Simulation summary

r²SCAN+rVV10 predicts that YCrB4 [Pbam] has a magnetic moment per atom of 0.00 μB per atom.
r²SCAN+rVV10 predicts that ordered Mg₀.₆₂₅Zn₀.₃₇₅Se₂ [No. 148] has a magnetic moment per atom of 0.00 μB per atom.
r²SCAN+U predicts that CuNi₄O₅ [No. 63] has a magnetic moment per atom of 0.00 μB per atom.
DFT (r2SCAN) gives RbNbO3 [Fd-3m] a magnetic moment per atom of 0.00 μB per atom.
hybrid DFT (HSE06) predicts that RbPaO3 [Pm-3m] has a magnetic moment per atom of 0.00 μB per atom.
r²SCAN+U predicts that pyroxmangite (MnO₃Si) (remark: the magnetic order is undecided) has a magnetic moment per atom of 0.00 μB per atom.
DFT (r2SCAN) predicts that LiAlH4 [Cmmm] has a magnetic moment per atom of 0.00 μB per atom.
DFT (r2SCAN) predicts that RbLiScIn3Te6 [R3m] has a magnetic moment per atom of 0.00 μB per atom.
DFT (r2SCAN) gives As₁₀Be₁₀MgMn₄ [No. 12] a magnetic moment per atom of 0.00 μB per atom.
rev-vdW-DF2 predicts that BrHSi [No. 11] has a magnetic moment per atom of 0.00 μB per atom.
r²SCAN+U predicts that Cu2FeO2(BO3) [P21/c] has a magnetic moment per atom of 0.00 μB per atom.
DFT (r2SCAN) predicts that Al₅AsGaInSb₆ [No. 1] has a magnetic moment per atom of 0.00 μB per atom.
hybrid DFT (HSE06) predicts that AlN₄TaZn₂ [No. 33] has a magnetic moment per atom of 0.00 μB per atom.
DFT-PBEsol gives Pb₂Pd₃Sb [No. 194] a magnetic moment per atom of 0.00 μB per atom.
DFT (r2SCAN) predicts that K₂O₉U₃ [No. 164] (remark: the magnetic order is undecided) has a magnetic moment per atom of 0.00 μB per atom.
rev-vdW-DF2 gives Cl₆PdS₂ [No. 2] a magnetic moment per atom of 0.00 μB per atom.